HLE17 gives Cu1 Ga1 Pd6 (space group #123) a density of states within about 0.4 eV of the Fermi level of 0.738 states/eV per atom. vdW-DF3-opt2 predicts that Ga4N2PAs (space group Pm) has a density of states within about 0.4 eV of the Fermi level of 0.098 states/eV per atom. DFT-PBEsol predicts that Au1 Br4 K2 (space group #123) has a density of states within about 0.4 eV of the Fermi level of 0.285 states/eV per atom, a shear modulus (Hill average) of 6.71 GPa, a Young's modulus (Hill average) of 17.13 GPa, an elastic constant C11 of 25.81 GPa, an elastic constant C12 of 10.21 GPa and an elastic constant C13 of 6.15 GPa. DFT-HSE06 predicts that a neutral vacant Se site (Va_Se) in Pd5 Se1 Sn1 (space group #123) (28-site supercell) has a density of states within about 0.4 eV of the Fermi level of 0.348 states/eV per atom.